First-principles data

Y2NiRh (P4/mmm) was studied in r2SCAN meta-GGA, where its small-sphere absorption in water over the 400–700 nm range equals 22 μm²/μm³ and its small-sphere absorption in water over the 700–1350 nm range equals 6.6 μm²/μm³. Within r2SCAN meta-GGA, orthorhombic Zn<sub>2</sub>Ag<sub>3</sub>La (Cmcm, orthorhombic) is found to have a small-sphere absorption in water over the 400–700 nm range of 23 μm²/μm³ and a small-sphere absorption in water over the 700–1350 nm range of 4.6 μm²/μm³. tetragonal Au<sub>4</sub>HfY (P4/mmm, tetragonal) was studied in r2SCAN meta-GGA, where its small-sphere absorption in water over the 400–700 nm range equals 14 μm²/μm³ and its small-sphere absorption in water over the 700–1350 nm range equals 5.4 μm²/μm³. SrPt2InSn (P21/m) was studied in r2SCAN meta-GGA, where its small-sphere absorption in water over the 400–700 nm range equals 26 μm²/μm³ and its small-sphere absorption in water over the 700–1350 nm range equals 4.4 μm²/μm³. Within r2SCAN meta-GGA, tetragonal AuAgCu<sub>2</sub> (P4/mmm, tetragonal) is found to have a small-sphere absorption in water over the 400–700 nm range of 30 μm²/μm³ and a small-sphere absorption in water over the 700–1350 nm range of 0.92 μm²/μm³. Within r2SCAN meta-GGA, hexagonal Ga<sub>3</sub>Zn<sub>6</sub>Ba<sub>2</sub> (P-62m, hexagonal) is found to have a small-sphere absorption in water over the 400–700 nm range of 16 μm²/μm³ and a small-sphere absorption in water over the 700–1350 nm range of 5.8 μm²/μm³. hexagonal Sn<sub>3</sub>Zr<sub>5</sub> (P6<sub>3</sub>/mcm, hexagonal) was studied in r2SCAN meta-GGA, where its small-sphere absorption in water over the 400–700 nm range equals 16 μm²/μm³ and its small-sphere absorption in water over the 700–1350 nm range equals 4.6 μm²/μm³. Within r2SCAN meta-GGA, orthorhombic Pt<sub>4</sub>Mg<sub>3</sub>Ge<sub>4</sub> (Immm, orthorhombic) is found to have a small-sphere absorption in water over the 400–700 nm range of 18 μm²/μm³ and a small-sphere absorption in water over the 700–1350 nm range of 5.4 μm²/μm³. Within r2SCAN meta-GGA, orthorhombic HfNi<sub>2</sub>Ge (Cmcm, orthorhombic) is found to have a small-sphere absorption in water over the 400–700 nm range of 14 μm²/μm³ and a small-sphere absorption in water over the 700–1350 nm range of 4.4 μm²/μm³. MgIrGa (P-6m2) was studied in r2SCAN meta-GGA, where its small-sphere absorption in water over the 400–700 nm range equals 13 μm²/μm³ and its small-sphere absorption in water over the 700–1350 nm range equals 5.7 μm²/μm³. hexagonal SnRuZr (P-62m, hexagonal) was studied in r2SCAN meta-GGA, where its small-sphere absorption in water over the 400–700 nm range equals 7.7 μm²/μm³ and its small-sphere absorption in water over the 700–1350 nm range equals 2.5 μm²/μm³. orthorhombic Al<sub>2</sub>Zn<sub>3</sub>Ca (Cmcm, orthorhombic) was studied in r2SCAN meta-GGA, where its small-sphere absorption in water over the 400–700 nm range equals 8.1 μm²/μm³ and its small-sphere absorption in water over the 700–1350 nm range equals 2.8 μm²/μm³. Sc$_2$RuCu (P4/mmm) was studied in r2SCAN meta-GGA, where its small-sphere absorption in water over the 400–700 nm range equals 17 μm²/μm³ and its small-sphere absorption in water over the 700–1350 nm range equals 7.4 μm²/μm³. Sc6Ge2PS3 (C2/m) was studied in r2SCAN meta-GGA, where its small-sphere absorption in water over the 400–700 nm range equals 17 μm²/μm³ and its small-sphere absorption in water over the 700–1350 nm range equals 6.7 μm²/μm³. Within r2SCAN meta-GGA, CaPdZnGa2 (I-4m2) is found to have a small-sphere absorption in water over the 400–700 nm range of 32 μm²/μm³ and a small-sphere absorption in water over the 700–1350 nm range of 4.4 μm²/μm³. Within r2SCAN meta-GGA, orthorhombic Zr<sub>3</sub>S (Cmcm, orthorhombic) is found to have a small-sphere absorption in water over the 400–700 nm range of 14 μm²/μm³ and a small-sphere absorption in water over the 700–1350 nm range of 4.2 μm²/μm³. Within r2SCAN meta-GGA, NaCl-type thulium monosulfide is found to have a small-sphere absorption in water over the 400–700 nm range of 71 μm²/μm³ and a small-sphere absorption in water over the 700–1350 nm range of 1.6 μm²/μm³. cubic InPtBa<sub>2</sub>O<sub>6</sub> (Fm-3m, cubic) was studied in r2SCAN meta-GGA, where its small-sphere absorption in water over the 400–700 nm range equals 4.4 μm²/μm³ and its small-sphere absorption in water over the 700–1350 nm range equals 2.2 μm²/μm³. Within r2SCAN meta-GGA, tetragonal lanthanum platinum borocarbide (LaPt<sub>2</sub>B<sub>2</sub>C) (I4/mmm, tetragonal) is found to have a small-sphere absorption in water over the 400–700 nm range of 16 μm²/μm³ and a small-sphere absorption in water over the 700–1350 nm range of 8.7 μm²/μm³. hexagonal GaCoTa (P-62m, hexagonal) was studied in r2SCAN meta-GGA, where its small-sphere absorption in water over the 400–700 nm range equals 7.9 μm²/μm³ and its small-sphere absorption in water over the 700–1350 nm range equals 2.0 μm²/μm³. Within r2SCAN meta-GGA, Sr2GeSi (Amm2) is found to have a small-sphere absorption in water over the 400–700 nm range of 9.5 μm²/μm³ and a small-sphere absorption in water over the 700–1350 nm range of 7.1 μm²/μm³. Within r2SCAN meta-GGA, orthorhombic Re<sub>4</sub>ThSi<sub>2</sub> (Pnnm, orthorhombic) is found to have a small-sphere absorption in water over the 400–700 nm range of 6.7 μm²/μm³ and a small-sphere absorption in water over the 700–1350 nm range of 3.0 μm²/μm³. Within r2SCAN meta-GGA, orthorhombic Pd<sub>4</sub>Y<sub>3</sub>As<sub>4</sub> (Immm, orthorhombic) is found to have a small-sphere absorption in water over the 400–700 nm range of 12 μm²/μm³ and a small-sphere absorption in water over the 700–1350 nm range of 6.6 μm²/μm³. tetragonal Zn<sub>3</sub>NiY<sub>4</sub> (P4/mmm, tetragonal) was studied in r2SCAN meta-GGA, where its small-sphere absorption in water over the 400–700 nm range equals 18 μm²/μm³ and its small-sphere absorption in water over the 700–1350 nm range equals 8.6 μm²/μm³. Within r2SCAN meta-GGA, SrAuZn2Al (Imm2) is found to have a small-sphere absorption in water over the 400–700 nm range of 21 μm²/μm³ and a small-sphere absorption in water over the 700–1350 nm range of 4.3 μm²/μm³. orthorhombic Pd<sub>2</sub>GeSi (Pmc2<sub>1</sub>, orthorhombic) was studied in r2SCAN meta-GGA, where its small-sphere absorption in water over the 400–700 nm range equals 14 μm²/μm³ and its small-sphere absorption in water over the 700–1350 nm range equals 6.8 μm²/μm³. Within r2SCAN meta-GGA, Ag7S2F2 (C2/m) is found to have a small-sphere absorption in water over the 400–700 nm range of 10 μm²/μm³ and a small-sphere absorption in water over the 700–1350 nm range of 8.0 μm²/μm³. Within r2SCAN meta-GGA, monoclinic Mo<sub>6</sub>Ta (C2/m, monoclinic) is found to have a small-sphere absorption in water over the 400–700 nm range of 9.4 μm²/μm³ and a small-sphere absorption in water over the 700–1350 nm range of 4.1 μm²/μm³. Within r²SCAN+rVV10, monoclinic LaCaSr<sub>2</sub>Se<sub>4</sub> (P2/m, monoclinic) is found to have a small-sphere absorption in water over the 400–700 nm range of 2.3 μm²/μm³ and a small-sphere absorption in water over the 700–1350 nm range of 21 μm²/μm³. Within r2SCAN meta-GGA, orthorhombic ZnAgMg<sub>3</sub> (Cmcm, orthorhombic) is found to have a small-sphere absorption in water over the 400–700 nm range of 7.6 μm²/μm³ and a small-sphere absorption in water over the 700–1350 nm range of 2.0 μm²/μm³. orthorhombic Th<sub>5</sub>GeSe<sub>4</sub> (Immm, orthorhombic) was studied in r²SCAN+rVV10, where its small-sphere absorption in water over the 400–700 nm range equals 29 μm²/μm³ and its small-sphere absorption in water over the 700–1350 nm range equals 6.9 μm²/μm³. Within r2SCAN meta-GGA, tetragonal In<sub>3</sub>Ca<sub>4</sub>Ge (P4/mmm, tetragonal) is found to have a small-sphere absorption in water over the 400–700 nm range of 27 μm²/μm³ and a small-sphere absorption in water over the 700–1350 nm range of 5.2 μm²/μm³.